{"formula": "UO2Br", "sg": "Cmcm", "case": "sheet, 2 layers", "xc": "r²SCAN+D3(BJ)", "maximum atom-resolved spin moment [Bohr magnetons]": 0.861}